| formula | system | functional | remark | substrate deformation energy E$_{def}$,sub [eV] | adsorbate distortion energy [eV] | interaction term of the adsorption energy, with adsorbate and surface in their deformed geometries [eV] | nonlocal vdW term of the adsorption energy [eV] |
|---|---|---|---|---|---|---|---|
| Hf(OiPr)4 adsorbed on amorphous SiO2 with 4.1 F per nm² | coverage 0.69 per nm², intact | r²SCAN+rVV10 | one small patch, and a learned potential made the glass; the surface is metastable, as it has a lower form | 3.48 | 1.45 | -6.29 | -0.77 |
| pyridine adsorbed on Si(100)-(2×1), with one OH and one H on each dimer, and every OH on the same side of the row | coverage 0.85 per nm², intact | r²SCAN+rVV10 | - | 0.19 | 0.01 | -0.90 | -0.24 |